Computed values

formula; space group; case; method; result
BaZnIn; C2/m; -; DFT-HSE06; D(E) averaged from about 0.2 eV below to about 0.2 eV above E_F 0.638 states/eV per atom
rutile MoO2; P42/mnm; (110) surface, 9.8 Å film; DFT-r2SCAN; "D(E) averaged from about 0.2 eV below to about 0.2 eV above E_F 0.305 states/eV per atom; electron spin polarization in an energy window around E_F 97.43 %; largest atomic spin magnetic moment 1.504 μ_B"
MoCr; -; (110) thin film, ~10 Å thick; DFT-HSE06; D(E) averaged from about 0.2 eV below to about 0.2 eV above E_F 0.555 states/eV per atom
(11-20)-oriented La2Zr3Zn2 surface; R3m, no. 160; thickness t = 5.1 Å; DFT-r2SCAN; D(E) averaged from about 0.2 eV below to about 0.2 eV above E_F 1.123 states/eV per atom